Within DFT-PBEsol, CuMo in P4/mmm, #123 is found to have a calculated density of 9.927 g/cm^3, a mean NN distance of 2.563 Å, a length of lattice vector a of 2.563 Å, a lattice parameter c of 4.062 Å and an avg. NN distance at the Mo site (12 neighbors) of 2.669 Å.